First-principles data

We ran RPBE-D3//r2SCAN+rVV10 on Co(CO)3(NO) on the 2×1 reconstructed Si(100) surface terminated by one H per dimer atom (coverage 0.85 per nm², reacted: 1 of its O on 1 Si, its N on 1 Si, inserted into a surface bond, and in the surface 1 Si-Si bond opened) (remark: not checked against measurements; other products may be lower) and found that its reactive adsorption energy relative to the gas-phase molecule (negative = exothermic) is -0.10 eV.
When SiH3(NMe2) adsorbed on fluorinated rutile TiO2(110), with 5.2 terminal F and 5.2 bridging F per nm² (coverage 0.87 per nm², reacted: its Si on 2 F, rearranged, and in the adsorbate 1 Si-H bond opened and 1 N-H bond formed) is calculated with r2SCAN+rVV10 (remark: not checked against measurements; electrons probably enter the slab's conduction band, so it's sensitive to the cell and method; depends on the slab's thickness; the surface is metastable, as it has a lower form; other products may be lower), the reactive adsorption energy relative to the gas-phase molecule (negative = exothermic) is -3.39 eV.
We ran RPBE-D3//r2SCAN+rVV10 on F2 adsorbed on the hydroxylated α-Al2O3 (0001) surface (15.3 bridging OH nm⁻²) (coverage 0.73 per nm², reacted: split into F (on O) and HF (with H from the surface, unbound), 1 F-F bond opened) (remark: not checked against measurements) and found that its reactive adsorption energy relative to the gas-phase molecule (negative = exothermic) is -2.09 eV.
When AlMe2(OiPr) adsorbed on bare bixbyite In2O3(111) (coverage 0.56 per nm², reacted: split into AlC4H10O (on In and O) and CH3 (on O), 1 Al-C bond opened) is calculated with rev-vdW-DF2//r2SCAN+rVV10 (remark: not checked against measurements; electrons probably enter the slab's conduction band, so it's sensitive to the cell and method; counts from the monomer, though the vapour can be largely dimers; other products may be lower), the reactive adsorption energy relative to the gas-phase molecule (negative = exothermic) is -3.46 eV.